At the r2SCAN meta-GGA level, the (100) surface plane of β-MnB (Mn termination above B) shows an outer atoms move out from slab middle (Mn) of -0.05 Å.
According to HSE06 hybrid DFT, an Y-for-Ba substitution in Ba2Ge (Pnma) (Wyckoff site 4c, atomic coordinates 0.15, 0.25, 0.58) (remark: further charges may be stable) has a transition level above valence band (+1/0) of 0.31 eV and a transition level below conduction band (+1/0) of 0.00 eV.